Relaxed structures from a DFT study of interstitial Na at the perfect screw dislocation in SiC (F-43m)

They can include metastable forms and reference structures, such as a clean host or a free molecule. Learned potentials proposed many of the starting structures, and made any amorphous part.

The defect in the dipole's cell (C288NaSi288, charge +1), relaxed in r2SCAN:
577
Lattice="16.3671 -15.1168 1.5399 15.8743 15.1168 -1.5401 0 0 12.3218" pbc="T T T"
Si 23.152 7.879 -0.741
C 10.641 7.189 -0.575
C 21.359 7.28 -0.586
Si 10.643 5.303 -0.522
Si 12.423 7.828 -0.467
Si 19.551 10.429 -0.458
C 14.235 4.706 -0.383
C 19.582 4.758 -0.434
Si 16.008 5.357 -0.377
C 16.001 7.243 -0.41
Si 17.778 7.893 -0.438
C 12.421 9.714 -0.44
C 17.771 9.78 -0.397
Si 14.195 10.364 -0.367
Si 14.26 2.82 -0.274
C 14.176 12.251 -0.257
Si 15.94 12.91 -0.224
C 10.922 -0.394 0.047
Si 26.067 0.254 0.025
Si 31.341 0.306 0.014
C 15.881 14.796 -0.03
Si 4.425 0.369 0.068
C 19.768 -2.811 0.311
Si 10.877 -2.28 0.296
Si 23.01 0.455 0.275
C 4.375 2.249 0.298
Si 27.711 2.796 0.346
Si 21.539 -2.166 0.372
C 9.128 -2.989 0.525
C 25.929 2.141 0.469
Si 6.148 2.867 0.503
Si 9.095 -4.815 0.604
C 6.144 4.753 0.582
C 23.404 -5.348 0.665
Si 24.057 5.376 0.722
C 7.284 -5.358 0.845
Si 7.938 5.334 0.814
C 7.945 7.223 0.768
C 24.063 7.25 0.751
Si 25.201 -4.775 0.92
C 22.253 4.812 0.942
Si 9.743 7.811 0.929
C 25.2 -2.886 1.013
Si 22.237 2.966 1.045
Si 20.459 7.917 0.991
C 20.459 9.804 1.037
Si 5.423 -2.134 1.145
C 8.271 -0.462 1.121
C 9.805 2.142 1.073
C 11.553 4.679 1.063
Si 13.331 5.323 1.131
Si 18.679 5.388 1.113
C 13.324 7.21 1.091
C 18.678 7.273 1.086
Si 15.101 7.859 1.13
Si 11.527 10.328 1.092
C 3.652 -2.797 1.202
Si 26.975 -2.27 1.225
C 20.488 2.256 1.229
Si 11.575 2.792 1.175
C 16.907 4.737 1.173
C 15.094 9.745 1.165
Si 16.867 10.397 1.168
C 15.161 2.192 1.304
Si 16.923 2.851 1.28
C 16.842 12.283 1.281
C 26.934 -0.382 1.52
C 18.736 -0.293 1.541
Si 1.756 0.34 1.548
Si 9.947 0.265 1.461
Si 15.219 0.306 1.506
Si 20.458 0.362 1.47
C 13.47 -0.352 1.554
C 5.32 -0.256 1.576
Si 28.699 0.279 1.57
Si 13.517 -2.236 1.746
C 15.411 -12.923 1.751
Si 17.18 -12.267 1.773
C 17.08 -2.835 1.767
Si 18.842 -2.179 1.783
C 28.62 2.164 1.824
Si 3.477 2.875 1.841
C 17.156 -10.38 1.88
Si 13.585 -9.788 1.922
Si 18.933 -9.735 1.941
Si 15.349 -7.256 1.921
C 15.336 -5.37 1.883
Si 17.11 -4.722 1.881
C 11.754 -2.888 1.852
C 11.801 -10.432 1.991
C 13.57 -7.903 1.958
C 18.927 -7.846 1.967
C 20.707 -5.317 2.014
Si 11.765 -4.77 1.959
C 22.506 -2.786 2.045
Si 8.181 -2.247 2.011
Si 9.987 -7.276 2.128
Si 20.71 -7.21 2.063
C 9.986 -5.402 2.125
Si 22.5 -4.699 2.141
Si 6.999 0.444 2.106
C 7.054 2.307 2.096
Si 24.986 2.831 2.139
C 24.979 4.712 2.179
Si 23.152 7.895 2.344
Si 6.376 -4.689 2.448
C 8.86 4.692 2.427
C 26.118 -5.433 2.47
C 6.386 -2.791 2.541
C 23.171 2.357 2.542
Si 8.86 2.801 2.493
Si 21.347 5.424 2.515
C 10.644 7.188 2.51
C 21.357 7.296 2.502
Si 24.311 -2.266 2.561
Si 23.055 0.496 2.642
C 19.575 4.77 2.648
Si 10.648 5.304 2.561
Si 12.425 7.825 2.615
Si 17.775 7.892 2.644
C 12.424 9.71 2.642
Si 19.548 10.425 2.624
C 27.894 -2.903 2.741
C 14.23 4.701 2.698
Si 16.004 5.355 2.704
C 15.999 7.241 2.671
C 17.769 9.777 2.684
Si 14.197 10.362 2.715
Si 2.732 -2.174 2.807
Si 29.656 -2.243 2.845
C 12.479 2.158 2.78
C 17.819 2.228 2.843
Si 14.251 2.814 2.808
Si 19.577 2.888 2.758
C 14.181 12.249 2.825
Si 15.943 12.91 2.86
C 29.623 -0.356 3.048
Si 12.53 0.278 3.044
Si 17.846 0.342 3.039
C 10.73 -0.376 3.133
C 2.635 -0.292 3.054
C 16.111 -0.323 3.075
C 21.399 -0.257 3.052
Si 26.089 0.27 3.144
Si 31.367 0.306 3.087
Si 4.369 0.36 3.14
C 15.889 14.796 3.057
C 18.078 -12.891 3.291
Si 14.516 -12.297 3.33
C 14.416 -2.867 3.303
Si 16.174 -2.209 3.27
C 14.483 -10.41 3.437
Si 16.26 -9.761 3.43
C 18.015 -5.339 3.448
Si 14.438 -4.751 3.415
C 19.766 -2.8 3.388
Si 10.834 -2.251 3.377
C 4.374 2.25 3.379
Si 27.711 2.8 3.425
C 19.829 -10.358 3.488
C 16.247 -7.874 3.462
Si 12.673 -7.281 3.516
Si 18.026 -7.228 3.49
C 12.666 -5.399 3.485
Si 19.794 -4.696 3.509
Si 21.536 -2.147 3.45
C 24.399 -0.46 3.459
C 25.935 2.148 3.537
Si 10.9 -9.797 3.578
Si 21.609 -9.73 3.627
C 10.891 -7.92 3.622
C 21.609 -7.848 3.635
C 9.045 -2.817 3.601
Si 6.138 2.922 3.594
C 23.409 -5.368 3.74
Si 9.065 -4.737 3.682
C 6.139 4.781 3.669
Si 23.402 -7.255 3.792
Si 24.053 5.358 3.789
C 7.946 7.224 3.85
C 24.06 7.239 3.825
C 7.278 -5.336 3.929
Si 7.942 5.339 3.896
Si 25.223 -4.833 3.977
C 25.256 -2.997 4.044
C 22.248 4.791 4.018
Si 9.744 7.81 4.017
Si 22.238 2.924 4.098
C 11.547 4.67 4.148
Si 20.453 7.918 4.077
C 20.451 9.798 4.123
Si 5.424 -2.155 4.225
C 9.785 2.115 4.177
Si 13.328 5.319 4.214
Si 18.674 5.39 4.196
C 13.322 7.207 4.175
C 18.674 7.273 4.169
Si 15.1 7.857 4.212
C 15.093 9.745 4.248
Si 11.528 10.323 4.175
C 3.65 -2.807 4.282
Si 27.01 -2.293 4.286
C 20.477 2.259 4.298
Si 11.565 2.778 4.266
C 16.904 4.738 4.256
Si 16.868 10.398 4.251
C 15.158 2.192 4.383
Si 16.919 2.853 4.362
C 16.844 12.285 4.364
C 27.054 -0.4 4.546
Si 20.476 0.373 4.522
C 13.465 -0.356 4.604
C 5.26 -0.289 4.634
C 18.739 -0.287 4.609
Si 1.764 0.34 4.64
Si 15.209 0.305 4.571
Si 28.755 0.274 4.63
Si 6.98 0.418 4.623
Si 9.9 0.24 4.72
C 15.42 -12.924 4.831
C 17.078 -2.833 4.848
Si 13.511 -2.241 4.815
Si 17.185 -12.267 4.853
C 11.748 -2.895 4.91
Si 18.839 -2.174 4.861
C 28.627 2.158 4.897
Si 3.479 2.875 4.925
C 17.158 -10.381 4.96
Si 13.583 -9.788 5.003
Si 18.933 -9.737 5.021
C 13.569 -7.902 5.04
C 18.924 -7.852 5.046
Si 15.348 -7.256 5.002
C 15.335 -5.37 4.965
Si 11.762 -4.776 5.028
Si 17.109 -4.722 4.962
C 11.802 -10.431 5.073
Si 20.707 -7.221 5.141
C 20.699 -5.333 5.09
C 22.487 -2.833 5.096
C 24.384 -0.481 5.133
Si 9.983 -7.283 5.189
C 9.982 -5.406 5.174
Si 22.489 -4.726 5.21
C 7.043 2.24 5.155
Si 24.964 2.805 5.182
Si 8.174 -2.299 5.269
C 24.967 4.696 5.253
Si 23.15 7.879 5.422
Si 6.365 -4.702 5.539
Si 24.299 -2.327 5.456
C 8.85 4.688 5.508
C 26.118 -5.436 5.558
C 6.367 -2.817 5.645
C 8.264 -0.47 5.609
C 23.149 2.274 5.568
Si 8.839 2.795 5.573
Si 10.643 5.302 5.644
Si 21.347 5.414 5.586
C 10.641 7.187 5.595
C 21.355 7.287 5.58
C 19.574 4.766 5.729
Si 12.423 7.826 5.699
Si 17.777 7.894 5.727
C 12.42 9.711 5.727
Si 19.55 10.43 5.707
C 27.895 -2.912 5.823
Si 19.577 2.885 5.831
C 14.235 4.706 5.781
Si 16.007 5.358 5.788
C 16 7.243 5.754
C 17.771 9.781 5.767
Si 14.194 10.362 5.798
Si 2.736 -2.169 5.89
Si 29.656 -2.247 5.927
C 12.498 2.161 5.864
C 17.818 2.227 5.923
Si 14.259 2.82 5.89
C 14.175 12.248 5.91
Si 15.939 12.908 5.942
Si 26.04 0.235 6.024
Si 23.026 0.448 5.957
C 29.629 -0.36 6.131
C 2.665 -0.285 6.145
C 21.328 -0.311 6.078
Si 12.614 0.277 6.124
Si 17.843 0.34 6.111
C 15.881 14.794 6.14
C 10.921 -0.394 6.21
C 16.098 -0.322 6.155
Si 31.368 0.305 6.173
Si 4.426 0.37 6.231
C 18.08 -12.891 6.374
Si 14.518 -12.297 6.408
C 14.406 -2.864 6.383
Si 16.169 -2.209 6.35
C 14.484 -10.412 6.516
Si 16.26 -9.762 6.51
C 16.246 -7.876 6.542
C 18.012 -5.345 6.527
Si 14.433 -4.75 6.495
C 19.758 -2.818 6.463
Si 10.876 -2.281 6.458
Si 21.526 -2.182 6.504
C 4.376 2.249 6.46
Si 27.692 2.778 6.49
C 19.829 -10.357 6.57
Si 12.666 -7.281 6.596
Si 18.024 -7.232 6.57
C 12.657 -5.395 6.566
Si 19.79 -4.708 6.586
C 25.9 2.108 6.581
Si 10.888 -9.801 6.655
Si 21.608 -9.724 6.718
C 10.88 -7.913 6.701
C 21.608 -7.843 6.719
C 9.127 -2.989 6.687
Si 6.149 2.868 6.665
C 6.144 4.755 6.744
C 23.404 -5.362 6.816
Si 9.094 -4.815 6.766
Si 23.403 -7.251 6.873
Si 24.059 5.352 6.864
C 7.943 7.228 6.931
C 24.063 7.235 6.906
C 7.283 -5.357 7.008
Si 25.203 -4.788 7.039
Si 7.939 5.338 6.976
C 25.207 -2.903 7.072
C 22.255 4.787 7.087
Si 9.736 7.828 7.092
C 9.805 2.143 7.236
Si 22.247 2.931 7.154
C 11.552 4.682 7.228
Si 20.46 7.914 7.156
C 20.459 9.802 7.202
Si 26.984 -2.282 7.344
Si 5.423 -2.134 7.309
C 8.27 -0.461 7.284
Si 11.575 2.794 7.339
C 16.907 4.737 7.338
Si 13.33 5.325 7.295
Si 18.68 5.388 7.278
C 13.323 7.211 7.257
C 18.679 7.272 7.251
Si 15.1 7.859 7.294
C 15.091 9.745 7.33
Si 11.516 10.339 7.253
Si 16.865 10.397 7.333
C 3.651 -2.797 7.366
C 20.487 2.247 7.369
Si 16.924 2.851 7.446
C 16.838 12.283 7.447
C 15.162 2.192 7.469
C 26.956 -0.398 7.55
Si 9.947 0.266 7.624
Si 20.45 0.356 7.587
C 13.47 -0.353 7.719
C 5.319 -0.255 7.74
C 18.733 -0.299 7.69
Si 1.755 0.339 7.714
Si 15.218 0.306 7.674
Si 28.712 0.274 7.68
C 15.418 -12.924 7.912
Si 17.183 -12.266 7.935
C 17.08 -2.837 7.927
Si 13.516 -2.238 7.909
Si 18.844 -2.185 7.941
C 17.156 -10.381 8.041
C 15.334 -5.373 8.044
Si 17.109 -4.725 8.041
C 11.754 -2.89 8.014
C 28.608 2.156 7.971
Si 3.478 2.875 8.003
C 11.79 -10.446 8.147
Si 13.577 -9.796 8.08
Si 18.932 -9.736 8.102
C 13.566 -7.908 8.118
C 18.925 -7.849 8.127
Si 15.346 -7.26 8.081
Si 11.764 -4.773 8.121
Si 20.707 -7.216 8.222
C 20.702 -5.327 8.171
C 22.499 -2.819 8.174
Si 8.181 -2.248 8.173
Si 9.984 -7.284 8.287
C 9.985 -5.407 8.285
Si 22.492 -4.717 8.29
Si 6.999 0.446 8.269
Si 23.023 0.423 8.299
C 7.054 2.309 8.258
Si 24.982 2.804 8.25
C 24.975 4.693 8.332
Si 23.155 7.884 8.5
C 26.101 -5.402 8.629
Si 6.376 -4.691 8.61
Si 24.309 -2.316 8.578
C 23.17 2.274 8.638
C 8.859 4.697 8.589
C 6.386 -2.792 8.704
Si 8.859 2.804 8.655
Si 10.645 5.314 8.722
Si 21.359 5.398 8.668
C 10.638 7.205 8.672
C 21.363 7.278 8.661
C 24.481 -0.517 8.767
C 19.584 4.759 8.808
C 15.999 7.24 8.833
Si 12.421 7.835 8.777
Si 17.776 7.89 8.806
C 12.413 9.722 8.805
C 17.77 9.776 8.846
Si 19.548 10.423 8.785
C 27.868 -2.89 8.899
C 12.48 2.158 8.943
Si 19.591 2.876 8.912
C 14.231 4.701 8.861
Si 16.006 5.354 8.867
Si 14.19 10.367 8.877
Si 2.73 -2.174 8.971
Si 29.637 -2.241 9.006
C 17.831 2.224 9.004
Si 14.253 2.814 8.971
C 14.165 12.255 8.989
Si 15.932 12.91 9.022
C 21.459 -0.266 9.142
C 29.584 -0.354 9.204
C 2.632 -0.292 9.221
C 16.126 -0.323 9.24
Si 26.132 0.23 9.154
Si 12.531 0.277 9.207
Si 17.869 0.337 9.204
Si 31.345 0.306 9.25
C 15.869 14.796 9.221
C 10.73 -0.377 9.295
Si 4.367 0.36 9.303
Si 16.181 -2.21 9.433
C 18.078 -12.891 9.454
Si 14.509 -12.3 9.485
C 14.42 -2.867 9.464
C 19.78 -2.801 9.544
Si 10.834 -2.252 9.538
C 4.373 2.251 9.541
C 14.478 -10.413 9.596
C 19.829 -10.357 9.65
Si 16.257 -9.762 9.59
C 16.246 -7.875 9.622
C 12.666 -5.402 9.646
C 18.017 -5.339 9.608
Si 14.439 -4.753 9.576
Si 21.56 -2.151 9.587
Si 27.696 2.791 9.579
Si 10.893 -9.807 9.734
Si 12.671 -7.285 9.676
Si 18.026 -7.229 9.65
Si 19.799 -4.697 9.668
C 25.92 2.128 9.669
Si 21.61 -9.727 9.789
C 10.888 -7.927 9.781
C 21.609 -7.844 9.796
Si 9.065 -4.741 9.842
C 9.046 -2.82 9.762
Si 6.137 2.924 9.756
C 6.14 4.784 9.831
C 23.401 -5.355 9.902
Si 24.061 5.35 9.941
Si 23.401 -7.245 9.954
C 7.944 7.235 10.012
C 24.063 7.233 9.983
C 7.279 -5.343 10.088
Si 25.201 -4.785 10.141
Si 7.942 5.346 10.057
C 25.206 -2.915 10.203
C 22.269 4.756 10.176
Si 9.736 7.833 10.178
Si 20.457 7.91 10.233
C 9.785 2.116 10.337
Si 22.246 2.885 10.267
C 11.547 4.672 10.306
C 13.321 7.209 10.333
C 18.678 7.267 10.329
C 20.453 9.793 10.281
Si 11.517 10.342 10.339
C 3.65 -2.808 10.443
Si 5.424 -2.156 10.386
Na 24.004 0.813 10.397
Si 11.565 2.779 10.425
C 16.908 4.735 10.416
Si 13.327 5.321 10.374
Si 18.681 5.383 10.356
Si 15.1 7.859 10.371
C 15.092 9.746 10.406
Si 16.868 10.399 10.41
Si 26.974 -2.273 10.451
C 15.164 2.192 10.544
C 20.496 2.245 10.46
Si 16.927 2.849 10.522
C 16.842 12.286 10.522
C 26.954 -0.384 10.708
Si 15.218 0.304 10.733
Si 20.559 0.367 10.675
C 13.471 -0.356 10.765
C 5.261 -0.29 10.795
C 18.796 -0.287 10.768
Si 1.752 0.339 10.803
Si 28.701 0.276 10.793
Si 6.98 0.418 10.783
Si 9.9 0.241 10.881
C 15.409 -12.925 10.991
Si 17.179 -12.268 11.013
C 17.091 -2.831 11.009
Si 13.514 -2.24 10.976
Si 18.859 -2.175 11.021
C 17.155 -10.382 11.12
C 15.339 -5.369 11.126
Si 17.114 -4.72 11.123
C 11.751 -2.895 11.071
C 28.611 2.161 11.059
Si 3.476 2.875 11.086
C 11.795 -10.436 11.233
Si 13.58 -9.791 11.163
Si 18.932 -9.736 11.182
C 13.569 -7.904 11.201
C 18.925 -7.849 11.207
Si 15.349 -7.256 11.163
Si 11.763 -4.776 11.188
Si 9.985 -7.284 11.348
Si 20.708 -7.215 11.302
C 9.983 -5.407 11.334
C 20.703 -5.325 11.253
C 22.491 -2.805 11.27
C 7.043 2.24 11.316
Si 22.49 -4.705 11.375
Si 8.174 -2.3 11.429
Si 24.991 2.887 11.437
C 24.975 4.736 11.431
C 26.101 -5.397 11.726
Si 6.367 -4.706 11.697
Si 24.29 -2.296 11.701
Si 8.839 2.796 11.733
C 8.85 4.689 11.667
Si 21.354 5.406 11.745
C 6.367 -2.82 11.805
C 8.263 -0.471 11.769
C 23.155 2.273 11.835
C 27.868 -2.889 11.993
Si 2.735 -2.169 12.048
C 12.498 2.161 12.021
Si 19.589 2.876 11.997
Si 29.636 -2.24 12.092
C 24.421 -0.521 12.11
C 17.828 2.224 12.083
C 29.582 -0.353 12.303
C 2.662 -0.286 12.302
C 16.115 -0.321 12.312
C 21.361 -0.295 12.305
Si 12.615 0.277 12.282
Si 17.87 0.338 12.269
C 18.075 -12.891 12.534
C 14.412 -2.861 12.543
Si 16.176 -2.207 12.509
Si 14.51 -12.298 12.568
C 14.481 -10.412 12.677
C 19.829 -10.356 12.731
Si 16.259 -9.762 12.67
C 16.248 -7.875 12.702
Si 18.026 -7.229 12.731
C 12.66 -5.391 12.727
C 18.016 -5.342 12.69
Si 14.436 -4.747 12.656
Si 10.904 -9.785 12.819
Si 12.671 -7.275 12.757
Si 19.795 -4.7 12.75
Si 21.608 -9.721 12.879
C 10.885 -7.903 12.863
C 21.609 -7.838 12.881
Si 23.402 -7.242 13.038
